ZnTe [F-43m], Bi(Zn) center by DD-RSH-CAM -> distance from the Bi atom to its nearest neighbour, Te (charge +1) 2.93 Å, displacement of the Bi atom from the lattice site (charge +1) 0.17 Å, distance from the Bi atom to its nearest neighbour, Te (charge 0) 2.91 Å, displacement of the Bi atom from the lattice site (charge 0) 1.10 Å, distance from the Bi atom to its nearest neighbour, Zn (charge -1) 2.73 Å, displacement of the Bi atom from the lattice site (charge -1) 1.08 Å
gas-phase dissociation Cu(nacnac)(SMe2)⁺ → Cu(SMe2)⁺ + nacnac, nacnac: N,N'-dimethyl-2,4-pentanediiminato by ωB97M-V//ωB97X-D3(BJ) (remark: not checked against measurements) -> dissociation energy at 0 K 3.42 eV
amorphous SiO2 structure of typical density obtained via bond-switching moves, reaction Si-O + HBr → Si-Br + H-O of one molecule with one Si-O bond, single reaction site picked for a low TS: breaking bond 1.64 Å, first shell of attacked Si 4 O, first shell of leaving O 2 Si, angle at leaving atom 113° by r²SCAN+rVV10 (remark: the glass is a bond-switching model) -> zero-point correction to the energy of the molecule beside the bond before it reacts (relative to the free gas and the empty glass) 0.06 eV, zero-point correction to the reaction energy (from the free gas and the empty glass) 0.12 eV
amorphous Ga-Zn oxide (Ga:Zn = 1:2), Zn atom (bonded to 4 O; 3.75 Å from the defect) at an O vacancy (charge 0; the missing O was bonded to 2 Ga and 1 Zn; nearest metals Zn at 1.5 Å, Ga at 1.9 Å, Ga at 2.4 Å, Zn at 3.2 Å and Zn at 3.4 Å) by r²SCAN (remark: not checked against measurements; a learned potential made the glass; with the core hole its sign may differ) -> initial-state Zn 1s binding-energy shift (relative to its element's mean in the defect-free film) 0.51 eV, initial-state Zn 1s binding-energy shift (relative to the same atom without the defect) 0.06 eV